First-principles data

PtSnZrS6 (P3m1, no. 156), +2.25% [1-100]/[0001] shear strain
functional: r²SCAN+D3(BJ)
remark: without LO-TO splitting
maximum zone-center phonon frequency (no LO-TO splitting): 368 cm^-1

CuAgCaSi2 (I-4m2, no. 119)
functional: PET-MAD-S 1.6 (machine-learned potential)
remark: without LO-TO splitting
maximum zone-center phonon frequency (no LO-TO splitting): 425 cm^-1

AuNa3Se2 (R-3c, no. 167)
functional: DFT (r2SCAN)
remark: without LO-TO splitting
maximum zone-center phonon frequency (no LO-TO splitting): 247 cm^-1

CuZrGeSi (P4/nmm, no. 129)
functional: DFT-PBEsol
remark: without LO-TO splitting
maximum zone-center phonon frequency (no LO-TO splitting): 355 cm^-1

Ni2Mo (Immm, no. 71), keeping the MoPt2 lattice
functional: DFT-PBEsol
remark: without LO-TO splitting
maximum zone-center phonon frequency (no LO-TO splitting): 147 cm^-1

Au3Na2KSbP (R3m, no. 160), ε_biax = +0.8% in the (0001) plane
functional: DFT-PBEsol
remark: without LO-TO splitting
maximum zone-center phonon frequency (no LO-TO splitting): 330 cm^-1

Ca2BaP2 (P-3m1, no. 164)
functional: DFT (r2SCAN)
remark: without LO-TO splitting
maximum zone-center phonon frequency (no LO-TO splitting): 248 cm^-1

HgSrSi (P6_3/mmc, no. 194), +2.4% uniaxial deformation along [0001]
functional: DFT (LDA)
remark: doubtful: the k-mesh, or the interpolation on it, may be too coarse; without LO-TO splitting
maximum zone-center phonon frequency (no LO-TO splitting): 277 cm^-1

AsSBr (P-1, no. 2)
functional: PET-OMat-S+D3(BJ) (machine-learned potential)
remark: without LO-TO splitting
maximum zone-center phonon frequency (no LO-TO splitting): 335 cm^-1

In4N2PAs (Pm)
functional: DFT (r2SCAN)
remark: without LO-TO splitting
maximum zone-center phonon frequency (no LO-TO splitting): 499 cm^-1

BaHfAs2O8 (C2/m)
functional: DFT (r2SCAN)
remark: without LO-TO splitting
maximum zone-center phonon frequency (no LO-TO splitting): 960 cm^-1

Ca6Te2S3Se (C2, no. 5)
functional: DFT-PBEsol
remark: without LO-TO splitting
maximum zone-center phonon frequency (no LO-TO splitting): 259 cm^-1